Calculated properties

Within rev-vdW-DF2, the reaction Ru(Me-amd)(CO)2* → Ru(CO)2* + Me-amd* on Ru(0001) (Me-amd: N,N'-dimethylacetamidinate) (remark: DFT didn't follow the whole path) is found to have a TS Ru···N distance (bond cleavage) of 2.81 angstrom, a magnitude of the imaginary frequency at the transition state in the rigid-slab approximation of 75 1/cm, a net Bader charge on the adsorbate in the activated complex of -0.88 e and a ZPE(TS) − ZPE(reactant state) of -0.04 eV.